[transition-state theory on optB88-vdW//r2SCAN+rVV10] a-Si3N4 slab terminated by NH2 (4.3 nm⁻²) and NH (4.3 nm⁻²), RuO4 adsorbed on a full inhibitor layer of butyltrihydroxysilane (bound by Si(nBu)(OH)3 + NH2* → SiC4H11O3* + NH3; 3.4 per nm²), less one molecule per cell,, A = 1.16 nm² per cell (remark: not checked against measurements; one patch of a glass that a learned potential made; the reference layer relaxed to a lower form; the slab has a lower form; with estimated vibrations): Arrhenius activation energy of molecular desorption (250 °C) = 0.84 eV, log10 of the rate constant of molecular desorption in s⁻¹ (150 °C) = 5.4, log10 of the rate constant of molecular desorption in s⁻¹ (250 °C) = 7.3, log10 of the rate constant of molecular desorption in s⁻¹ (350 °C) = 8.6
[transition-state theory on ωB97M-V//r2SCAN+rVV10] a-SiO2 with an OH site density of 4.1 sites/nm², HCOOH adsorbed, A = 1.45 nm² per cell (remark: not checked against measurements; one patch of a glass that a learned potential made; the slab has a lower form): Arrhenius activation energy of molecular desorption (250 °C) = 0.75 eV, log10 of the rate constant of molecular desorption in s⁻¹ (150 °C) = 8.3, log10 of the rate constant of molecular desorption in s⁻¹ (250 °C) = 10.0, log10 of the rate constant of molecular desorption in s⁻¹ (350 °C) = 11.2, log10 of the rate constant of molecular desorption in s⁻¹ (450 °C) = 12.0
[transition-state theory on HSE06-D3(BJ)//r2SCAN+rVV10] a-HfO2 with an OH site density of 6.7 sites/nm², HfCl4 adsorbed on a full inhibitor layer of bis(dimethylamino)dimethylsilane (bound by SiMe2(NMe2)2 + H* → SiC4H12N* + C2H7N; 1.7 per nm²), less one molecule per cell,, A = 1.19 nm² per cell (remark: not checked against measurements; one patch of a glass that a learned potential made; with estimated vibrations): Arrhenius activation energy of molecular desorption (250 °C) = 2.49 eV, log10 of the rate constant of molecular desorption in s⁻¹ (150 °C) = -11.4, log10 of the rate constant of molecular desorption in s⁻¹ (250 °C) = -5.7, log10 of the rate constant of molecular desorption in s⁻¹ (350 °C) = -1.9
[transition-state theory on rev-vdW-DF2//r2SCAN+rVV10] a-Al2O3 with an OH site density of 7.2 sites/nm², Hf(NO3)4 adsorbed, A = 1.11 nm² per cell (remark: not checked against measurements; includes a surface proton's move; one patch of a glass that a learned potential made; the slab has a lower form): Arrhenius activation energy of molecular desorption (250 °C) = 1.84 eV, log10 of the rate constant of molecular desorption in s⁻¹ (150 °C) = -2.0, log10 of the rate constant of molecular desorption in s⁻¹ (250 °C) = 2.2, log10 of the rate constant of molecular desorption in s⁻¹ (350 °C) = 5.0, log10 of the rate constant of molecular desorption in s⁻¹ (450 °C) = 7.0
[transition-state theory on rev-vdW-DF2//r2SCAN+rVV10] clean ruthenium (0001) surface, HfCl4 adsorbed on a full inhibitor layer of N,N-dimethylaniline (bound by PhNMe2 → C8H10N* + ½ H2; 1.9 per nm²), less one molecule per cell,, A = 1.57 nm² per cell (remark: not checked against measurements; with estimated vibrations): Arrhenius activation energy of molecular desorption (250 °C) = 2.72 eV, log10 of the rate constant of molecular desorption in s⁻¹ (150 °C) = -14.9, log10 of the rate constant of molecular desorption in s⁻¹ (250 °C) = -8.7, log10 of the rate constant of molecular desorption in s⁻¹ (350 °C) = -4.5
[transition-state theory on r2SCAN+rVV10] clean molybdenum (110) surface, MoO2Cl2 adsorbed on a full inhibitor layer of diethyl sulfide (bound by Et2S → C2H5S* + C2H5*; 2.6 per nm²), less one molecule per cell,, A = 1.54 nm² per cell (remark: not checked against measurements; the reference layer relaxed to a lower form; with estimated vibrations): Arrhenius activation energy of molecular desorption (400 °C) = 4.34 eV, log10 of the prefactor of molecular desorption in s⁻¹ (400 °C) = 18.2, log10 of the rate constant of molecular desorption in s⁻¹ (250 °C) = -23.6, log10 of the rate constant of molecular desorption in s⁻¹ (400 °C) = -14.3, log10 of the rate constant of molecular desorption in s⁻¹ (550 °C) = -8.4
[transition-state theory on optB88-vdW//r2SCAN+rVV10] clean tungsten (110) surface, tetrakis(dimethylamido)hafnium adsorbed on a full inhibitor layer of benzenethiol (bound by PhSH → C6H5* + S* + ½ H2; 2.0 per nm²), less one molecule per cell,, A = 1.48 nm² per cell (remark: not checked against measurements; with estimated vibrations): Arrhenius activation energy of molecular desorption (250 °C) = 1.50 eV, log10 of the rate constant of molecular desorption in s⁻¹ (150 °C) = 5.8, log10 of the rate constant of molecular desorption in s⁻¹ (250 °C) = 9.3, log10 of the rate constant of molecular desorption in s⁻¹ (350 °C) = 11.6
[transition-state theory on r2SCAN+rVV10] clean TiN(100), bis(ethylcyclopentadienyl)ruthenium adsorbed on a full inhibitor layer of methanethiol (bound by MeSH → CH3S* + ½ H2; 6.2 per nm²), less one molecule per cell,, A = 1.78 nm² per cell (remark: not checked against measurements; with estimated vibrations): Arrhenius activation energy of molecular desorption (250 °C) = 0.56 eV, log10 of the prefactor of molecular desorption in s⁻¹ (250 °C) = 18.2, log10 of the rate constant of molecular desorption in s⁻¹ (150 °C) = 11.5, log10 of the rate constant of molecular desorption in s⁻¹ (250 °C) = 12.8